{"formula": "RbLiZrF6", "sg": "P312", "xc": "r²SCANh", "calculated smallest valence-to-conduction band gap at the same k-point [eV]": 8.938}
{"formula": "Mg2NiO4", "sg": "Cmmm", "case": "on the lattice of Mg2PdO4", "xc": "RS-DDH", "calculated smallest valence-to-conduction band gap at the same k-point [eV]": 2.960}
{"formula": "ScWN3", "sg": "C2/m", "case": "on the lattice of YWN3", "xc": "HSE06", "calculated smallest valence-to-conduction band gap at the same k-point [eV]": 1.540}
{"formula": "C10H10Cl2CdN6O2", "sg": "P-1", "case": "+2.4% biaxial strain in the (001) plane", "xc": "r²SCANh", "calculated smallest valence-to-conduction band gap at the same k-point [eV]": 3.819}